We ran PET-MAD-S 1.6 (machine-learned potential) on monoclinic Ge5Si9 (Cm) and found that its Debye temperature Θ_D from the average sound velocity is 455.1 K.
We ran DFT (PBE) on rhombohedral In2Ni4MnSc (R-3m) (under biaxial strain of -0.75% in the (0001) plane) and found that its cell volume per atom is 15 Å³ per atom.